Q: What does HSE06 hybrid DFT give for Cs2AgVS4 (010) (Fddd) (7.0 Å slab)?
A: The surface energy is 0.17 J/m2.

Q: What does r2SCAN meta-GGA give for a substitutional Pd impurity at the Ag site (Pd_{Ag}) in AgInGa5 (P4/mmm) (1 out of 8)?
A: The lattice constant a is 4.067 Å, the lattice constant c is 8.257 Å, the mean distance from the doped site to its 12 nearest neighbours is 2.809 Å and the change in volume per atom is -0.765 %.

Q: What does PBEsol+DMFT give for ScAlTiO5 (Cmc21)?
A: The largest lasting moment of a d shell in the paramagnet is 0.041 μB and the largest instantaneous moment of a d shell is 1.171 μB.

Task: estimate the DFT (PBEsol) result for a neutral Al vacancy in Fe2Pt3Al (Cmmm) (36-atom cell, from the pure elements).
Answer: defect formation energy 2.51 eV

Task: estimate the HSE06 hybrid DFT result for neutral Rh on the Mg site (Rh_{Mg}) (next to 8 Mg and 2 Rh) in Mg9LaRh3 (P-1) (supercell size: 26 atoms).
Answer: density of states within about 0.4 eV of the Fermi level 0.476 states/eV per atom

Q: What does TM give for Ti6PdAu (Pm-3)?
A: The density of states within about 0.4 eV of the Fermi level is 1.227 states/eV per atom.

Q: What does SevenNet-0 (machine-learned potential) give for NbVO4 (Cmcm)?
A: The bulk modulus is 70 GPa.

Task: estimate the MACE-MPA-0 (machine-learned potential) result for a neutral Pd vacancy defect (Vac_{Pd}) (next to 6 Cu and 6 Pd) in Pd5Cu4 (I4/mmm) (Cu-rich environment, 27 atoms per supercell).
Answer: defect formation energy 1.07 eV

Task: estimate the r²SCAN+D3(BJ) result for TaW2ReSe8 (Pmm2).
Answer: density 9.221 g/cm³, mean distance to the nearest neighbour 2.528 Å, lattice constant a 3.359 Å, lattice constant b 12.70 Å, lattice constant c 5.769 Å and mean distance from W to its 6 nearest neighbours 2.537 Å

Task: estimate the DFT (PBEsol) result for a neutral Al vacancy defect (Vac_{Al}) (site 4 of 4) in InAl2As3 (P3m1) (supercell size: 36 atoms) (remark: doubtful: the moment doesn't fit the electron count, so bands are partly filled on this k-mesh).
Answer: net spin moment of the cell 0.625 μB and largest spin moment on one atom 0.037 μB

Q: What does M05 give for a substitutional N impurity at the O site (N_{O}) (site 6 of 6) in Sr2H3B5O11 (C2) (1 out of 22) (remark: doubtful)?
A: The theoretical widest gap near the Fermi level is 3.920 eV.

Task: estimate the r2SCAN meta-GGA result for a substitutional Sn impurity at the Si site (Sn_{Si}) in MnP-type PdSi (Pnma) (1 out of 16).
Answer: density of states within about 0.4 eV of the Fermi level 0.265 states/eV per atom

Task: estimate the optPBE-vdW result for Hf3Au2CuAl3 (10-10) (P-62m) (5.8 Å slab) (remark: doubtful: it includes the strain energy of another functional's geometry).
Answer: surface energy 1.91 J/m2

Q: What does HISS give for YSnSi (Fdd2)?
A: The volume is 23.8 Å³/atom.

Q: What does r2SCAN meta-GGA give for ZnBi2F8 (010) (C2/m) (7.3 Å slab)?
A: The ionization energy is 7.88 eV.

Task: estimate the DFT (PBEsol) result for a substitutional As impurity at the Se site (As_{Se}) (site 1 of 5) in a sheet of ordered GaTe0.375Se0.625 (10% As-doped) (remark: doubtful).
Answer: ionization energy 5.45 eV